First-principles data

compound & system & theory & remark & result \\
\hline
Langmuir–Hinshelwood step NH$_3$* + O* → NH$_2$* + OH* on the (111) surface of Ir precovered with 7.8 O per nm² & 1.03 nm² cell & rev-vdW-DF2 & this method missed its lab check on clean surfaces' barriers; the top lies below the separated reactants or products & activation barrier from reactants adsorbed at infinite separation 0.71 eV; E$_a$,rev (from separately adsorbed products) -0.04 eV; change in transition-state energy from the clean surface, with both energies relative to the gas 0.77 eV \\
conversion of the ring substituent C(CH$_2$)(CH$_3$) to C(CH)(CH$_3$) in adsorbed cyclo[C(C(CH$_2$)(CH$_3$))CHCHC(CH$_3$)(O)CHCH] by O*, with formation of OH*, on Ru(10-11) & - & optB88-vdW//rev-vdW-DF2 & the same calculation in rev-vdW-DF2 missed its lab check & activation barrier from reactants adsorbed at infinite separation 1.62 eV \\
reaction of adsorbed MoO$_2$(NH$_2$)Cl$_2$ with adsorbed H to produce adsorbed MoO$_2$(NH$_2$)Cl and HCl on the Mo/N-terminated (001) surface of β-Mo$_2$N & - & RPBE//rev-vdW-DF2 & close to its periodic image, so may depend on the cell's size; only an estimate, as no saddle converged & activation barrier from reactants adsorbed at infinite separation 1.80 eV \\
reaction of adsorbed HI with adsorbed F to form adsorbed HF and adsorbed I on molybdenum (110) & - & RPBE//rev-vdW-DF2 & - & activation barrier from reactants adsorbed at infinite separation 0.06 eV \\